a collision-limit estimate on PBE0-D3(BJ) run on gas-phase reaction Cr(CO)5(NCMe) → Cr(CO)5 + MeCN, NCMe: acetonitrile (remark: not checked against measurements) finished: log10 k∞ (s⁻¹), upper bound, 200 °C = 3.6, log10 k∞ (s⁻¹), upper bound, 300 °C = 6.1, log10 k∞ (s⁻¹), upper bound, 400 °C = 7.9
a collision-limit estimate on r²SCAN-D4//PBE0-D3(BJ) run on gas-phase reaction In(CF3)3 → In(CF3)2 + CF3 (remark: not checked against measurements) finished: log10 k∞ (s⁻¹), upper bound, 200 °C = -3.8, log10 k∞ (s⁻¹), upper bound, 300 °C = 0.2, log10 k∞ (s⁻¹), upper bound, 400 °C = 3.1
a collision-limit estimate on PBE0-D3(BJ) run on gas-phase reaction AlCp3 → AlCp2 + Cp (remark: not checked against measurements) finished: log10 k∞ (s⁻¹), upper bound, 200 °C = -8.2, log10 k∞ (s⁻¹), upper bound, 300 °C = -3.2, log10 k∞ (s⁻¹), upper bound, 400 °C = 0.3
a collision-limit estimate on r²SCAN-D4//PBE0-D3(BJ) run on gas-phase reaction SiH3Ph → SiH3 + Ph (remark: not checked against measurements) finished: log10 k∞ (s⁻¹), upper bound, 200 °C = -22.8, log10 k∞ (s⁻¹), upper bound, 300 °C = -15.6, log10 k∞ (s⁻¹), upper bound, 400 °C = -10.6
a collision-limit estimate on ωB97M-V//PBE0-D3(BJ) run on gas-phase reaction Co(triaz)3 → Co(triaz)2 + triaz, triaz: 1,3-diisopropyltriazenido (remark: not checked against measurements; the functionals disagree widely; a ground state's spin is unsure) finished: log10 k∞ (s⁻¹), upper bound, 200 °C = 3.6, log10 k∞ (s⁻¹), upper bound, 300 °C = 7.3, log10 k∞ (s⁻¹), upper bound, 400 °C = 9.9
a collision-limit estimate on PBE0-D3(BJ) run on gas-phase reaction NbF5(NCMe) → NbF5 + MeCN, NCMe: acetonitrile (remark: not checked against measurements) finished: log10 k∞ (s⁻¹), upper bound, 200 °C = 8.7, log10 k∞ (s⁻¹), upper bound, 300 °C = 10.2, log10 k∞ (s⁻¹), upper bound, 400 °C = 11.2
a collision-limit estimate on r²SCAN-D4//PBE0-D3(BJ) run on gas-phase reaction Ti(SiH3)(OMe)3 → Ti(OMe)3 + SiH3 (remark: not checked against measurements) finished: log10 k∞ (s⁻¹), upper bound, 200 °C = -3.6, log10 k∞ (s⁻¹), upper bound, 300 °C = 0.3, log10 k∞ (s⁻¹), upper bound, 400 °C = 3.1
a collision-limit estimate on ωB97M-V//PBE0-D3(BJ) run on gas-phase reaction Hf(iBu)(OMe)3 → Hf(OMe)3 + iBu (remark: not checked against measurements) finished: log10 k∞ (s⁻¹), upper bound, 200 °C = -13.5, log10 k∞ (s⁻¹), upper bound, 300 °C = -7.5, log10 k∞ (s⁻¹), upper bound, 400 °C = -3.2
a collision-limit estimate on r²SCAN-D4//PBE0-D3(BJ) run on gas-phase reaction Cu(hfac)(PF3) → Cu(hfac) + PF3, hfac: hexafluoroacetylacetonato (remark: not checked against measurements) finished: log10 k∞ (s⁻¹), upper bound, 200 °C = -1.0, log10 k∞ (s⁻¹), upper bound, 300 °C = 2.4
a collision-limit estimate on ωB97M(2)//PBE0-D3(BJ) run on gas-phase reaction IrH(PF3)4 → IrH(PF3)3 + PF3 (remark: not checked against measurements) finished: log10 k∞ (s⁻¹), upper bound, 200 °C = 0.8
a collision-limit estimate on CCSD(T)//PBE0-D3(BJ) run on the gas-phase reaction GeCl3(Me-amd) → GeCl3 + Me-amd, Me-amd: N,N'-dimethylacetamidinato (remark: not checked against measurements; the program warned about an electronic state) finished: log10 k∞ (s⁻¹), upper bound, 200 °C = -16.6, log10 k∞ (s⁻¹), upper bound, 300 °C = -10.2, log10 k∞ (s⁻¹), upper bound, 400 °C = -5.7
a collision-limit estimate on ωB97M-V//PBE0-D3(BJ) run on gas-phase reaction TaCpCl4 → TaCpCl3 + Cl (remark: not checked against measurements) finished: log10 k∞ (s⁻¹), upper bound, 200 °C = -18.0, log10 k∞ (s⁻¹), upper bound, 300 °C = -11.9, log10 k∞ (s⁻¹), upper bound, 400 °C = -7.6
a collision-limit estimate on CCSD(T)//PBE0-D3(BJ) run on the gas-phase reaction GaH2Me → GaH2 + Me (remark: not checked against measurements) finished: log10 k∞ (s⁻¹), upper bound, 200 °C = -17.8, log10 k∞ (s⁻¹), upper bound, 300 °C = -11.6, log10 k∞ (s⁻¹), upper bound, 400 °C = -7.3